With r2SCAN+rVV10, we obtain for K6O2S [C2/m] an electron density of states mass of 0.45 m_e, an effective density of conduction states at 300 K of 7.5e+18 per cm³, a distance to the next conduction band of 1.67 eV, a hole mass of 9.5 m_e, a hole density of states mass of 16 m_e and an effective density of valence states at 300 K of 1.6e+21 per cm³.
Calculations on the thallium copper tin sulfide Tl2Cu2SnS4 [Ibam] with r2SCAN meta-GGA yield an electron density of states mass of 0.39 m_e, an effective density of conduction states at 300 K of 6.2e+18 per cm³, a distance to the next conduction band of 1.20 eV, a hole mass of 0.81 m_e, a hole density of states mass of 1.6 m_e and an effective density of valence states at 300 K of 5e+19 per cm³.
With r2SCAN+rVV10, we obtain for Cs2CeHo2Se6 [C2/m] an electron density of states mass of 33 m_e, an effective density of conduction states at 300 K of 4.7e+21 per cm³, a distance to the next conduction band of 0.16 eV, a hole mass of 1.3 m_e, a hole density of states mass of 2.9 m_e and an effective density of valence states at 300 K of 1.3e+20 per cm³.
Calculations on the strontium dysprosium oxide SrDy2O4 [Pnma] with r2SCAN meta-GGA yield an electron density of states mass of 0.81 m_e, an effective density of conduction states at 300 K of 1.8e+19 per cm³, a distance to the next conduction band of 0.37 eV, a hole mass of 3.0 m_e, a hole density of states mass of 2.8 m_e and an effective density of valence states at 300 K of 1.2e+20 per cm³.
With r2SCAN+rVV10, we obtain for the rubidium scandium titanium telluride Rb3Sc2TiTe6 [C2/m] an electron density of states mass of 5.4 m_e, an effective density of conduction states at 300 K of 3.2e+20 per cm³, a distance to the next conduction band of its spin of 0.00 eV, a hole mass of 8.9 m_e, a hole density of states mass of 7.4 m_e and an effective density of valence states at 300 K of 5.1e+20 per cm³.
With r2SCAN meta-GGA, we obtain for indium antimonate (InSbO4) [I41md] an electron density of states mass of 0.23 m_e, an effective density of conduction states at 300 K of 2.8e+18 per cm³, a distance to the next conduction band of 4.16 eV, a hole mass of 1.8 m_e, a hole density of states mass of 1.8 m_e and an effective density of valence states at 300 K of 5.8e+19 per cm³.
With r2SCAN meta-GGA, we obtain for Sr2InRh3O8 [R3m] an electron density of states mass of 2.6 m_e, an effective density of conduction states at 300 K of 1.1e+20 per cm³, a distance to the next conduction band of 0.25 eV, a hole mass of 3.9 m_e, a hole density of states mass of 10 m_e and an effective density of valence states at 300 K of 8e+20 per cm³.
With r2SCAN+rVV10, we obtain for Na3Sr3SbP2 [P-62m] an electron density of states mass of 0.35 m_e, an effective density of conduction states at 300 K of 5.3e+18 per cm³, a distance to the next conduction band of 0.45 eV, a hole mass of 0.62 m_e, a hole density of states mass of 1.0 m_e and an effective density of valence states at 300 K of 2.5e+19 per cm³.
With r2SCAN+U, we obtain for the lanthanum copper cobalt oxide La3CuCo2O9 [P-3c1] an electron density of states mass of 3.3 m_e, an effective density of conduction states at 300 K of 1.5e+20 per cm³, a distance to the next conduction band of its spin of 0.31 eV, a hole mass of 3.7 m_e, a hole density of states mass of 7.9 m_e and an effective density of valence states at 300 K of 5.5e+20 per cm³.
Calculations on the silver niobium oxide AgNb2O6 [P21/c] with r2SCAN meta-GGA yield an electron density of states mass of 8.2 m_e, an effective density of conduction states at 300 K of 5.9e+20 per cm³, a distance to the next conduction band of its spin of 0.00 eV, a hole mass of 5.7 m_e, a hole density of states mass of 10 m_e and an effective density of valence states at 300 K of 8.1e+20 per cm³.
With r2SCAN+rVV10, we obtain for TcIBr3 [Cc] an electron density of states mass of 7.0 m_e, an effective density of conduction states at 300 K of 4.6e+20 per cm³, a distance to the next conduction band of its spin of 0.00 eV, a hole mass of 5.2 m_e, a hole density of states mass of 6.9 m_e and an effective density of valence states at 300 K of 4.5e+20 per cm³.
With r2SCAN meta-GGA, we obtain for the lithium strontium manganese hydride LiSr2MnH6 [Fm-3m] an electron density of states mass of 5.4 m_e, an effective density of conduction states at 300 K of 3.2e+20 per cm³, a distance to the next conduction band of 0.73 eV, a hole mass of 16 m_e, a hole density of states mass of 33 m_e and an effective density of valence states at 300 K of 4.7e+21 per cm³.